Calculations on Ca2Au6Ge3 (P-62m) with r2SCAN meta-GGA yield a net magnetization of 0.00 μ_B/atom.
With r2SCAN meta-GGA, we obtain for Pr2Ni2Hg (Cmmm) (remark: 4f moments left out) a net magnetization of 0.00 μ_B/atom.
Calculations on La5Ru19As12 (P-62m) with r2SCAN meta-GGA yield a net magnetization of 0.00 μ_B/atom.
Calculations on PbSi23Se48 (C2) with rev-vdW-DF2 yield a net magnetization of 0.00 μ_B/atom.
With r2SCAN meta-GGA, we obtain for ordered LiTa0.75Nb0.25O3 (R3) a net magnetization of 0.00 μ_B/atom.
Calculations on Lu6WO12 (R-3) with r2SCAN meta-GGA yield a net magnetization of 0.00 μ_B/atom.
With r2SCAN meta-GGA, we obtain for MnFe5Ge3 (P-31m) (remark: the magnetic order is undecided) a net magnetization of 1.25 μ_B/atom.
With r²SCAN+rVV10, we obtain for Y4PtS2 (R-3m) (remark: the magnetic order is undecided) a net magnetization of 0.00 μ_B/atom.
Calculations on Mg5Ta3N8 (C2/m) with r2SCAN meta-GGA yield a net magnetization of 0.00 μ_B/atom.
With r²SCAN+U+rVV10, we obtain for Ta2VO6 (P42/mnm) a net magnetization of 0.00 μ_B/atom.
With r²SCAN+rVV10, we obtain for Li2Tl2SnTe4 (P4_2/mcm) a net magnetization of 0.00 μ_B/atom.
With r²SCAN+rVV10, we obtain for InRe4C14O14I3 (C2/c) a net magnetization of 0.00 μ_B/atom.
With HSE06 hybrid DFT, we obtain for CuIn3Se5 (C222_1) a net magnetization of 0.00 μ_B/atom.
Calculations on sodium neodymium tungstate (I-4) with r2SCAN meta-GGA (remark: 4f moments left out) yield a net magnetization of 0.00 μ_B/atom.
With B3LYP, we obtain for In8GaSi7O28 (Cm) (remark: the magnetic order is undecided) a net magnetization of 0.02 μ_B/atom.
With r2SCAN meta-GGA, we obtain for ilmenite sodium bismuthate a net magnetization of 0.00 μ_B/atom.